According to rVV10, niobium incorporated on the tantalum sublattice (NbTa) (site 2 of 2) in 6R-S2Ta (space group R3m, #160) (x_Nb = 25%) has a near-Fermi-level density of states (DOS, window half-width ≈ 0.4 eV) of 0.556 states/eV per atom.